{"compound": "Zr2PdS4", "space_group": "I41/amd", "system": "neutral Zr-on-Pd antisite, 28-atom cell", "method": "GGA-PBEsol", "remark": "doubtful", "net spin moment of the cell [μB]": 0.405, "largest spin moment on one atom [μB]": 0.029}
{"compound": "NaTi2Cl6", "space_group": "P-31m", "system": "neutral O interstitial, 27-atom cell", "method": "GGA-PBEsol", "net spin moment of the cell [μB]": 7}
{"compound": "rhombohedral Al4In4PAs7", "space_group": "R3m", "system": "neutral arsenic-site vacancy (site 5 of 7), 48-atom cell", "method": "HISS", "remark": "doubtful", "net spin moment of the cell [μB]": 0.500, "largest spin moment on one atom [μB]": 0.079}
{"compound": "NaAlF4", "space_group": "P21/m", "system": "Zn substituting for Al, 1 in 4", "method": "GGA-PBEsol", "net spin moment of the cell [μB]": 1, "largest spin moment on one atom [μB]": 0.212}
{"compound": "rhombohedral La2MgGeO6", "space_group": "R-3", "system": "aluminum at the germanium position, 1 in 4", "method": "GGA-PBEsol", "net spin moment of the cell [μB]": 0.936, "largest spin moment on one atom [μB]": 0.054}
{"compound": "hexagonal ZnMg2BN3", "space_group": "P63/mmc", "system": "lithium at the zinc position, 1 in 6", "method": "GGA-PBEsol", "remark": "doubtful", "net spin moment of the cell [μB]": 0.200, "largest spin moment on one atom [μB]": 0.045}
{"compound": "rhombohedral Ga2SeS", "space_group": "R-3m", "system": "neutral gallium-on-sulfur antisite, 32-atom cell", "method": "LDA", "remark": "doubtful: the moment doesn't fit the electron count, so bands are partly filled on this k-mesh", "net spin moment of the cell [μB]": 0.545, "largest spin moment on one atom [μB]": 0.086}
{"compound": "LiCa2ReO6", "space_group": "C2/m", "system": "neutral O vacancy (2-fold site), 40-atom cell", "method": "GGA-PBEsol", "remark": "doubtful: the moment doesn't fit the electron count, so bands are partly filled on this k-mesh", "net spin moment of the cell [μB]": 1.778, "largest spin moment on one atom [μB]": 0.284}
{"compound": "HfO2", "space_group": "P42/nmc", "system": "Rh substituting for Hf, 1 in 8", "method": "GGA-PBEsol", "net spin moment of the cell [μB]": 1, "largest spin moment on one atom [μB]": 0.645}
{"compound": "Y2H2ClI3", "space_group": "P3m1", "system": "Se substituting for Cl, 1 in 4", "method": "r2SCAN+D3(BJ)-ATM", "net spin moment of the cell [μB]": 0.911, "largest spin moment on one atom [μB]": 0.427}
{"compound": "delafossite ScCuO2", "space_group": "R-3m", "system": "Mo substituting for Sc, 1 in 7", "method": "DD-PBE0", "remark": "doubtful", "net spin moment of the cell [μB]": 3, "largest spin moment on one atom [μB]": 2.456}
{"compound": "LiHAlPO5", "space_group": "P-1", "system": "Sn substituting for P, 1 in 4", "method": "GGA-PBEsol", "net spin moment of the cell [μB]": 1, "largest spin moment on one atom [μB]": 0.396}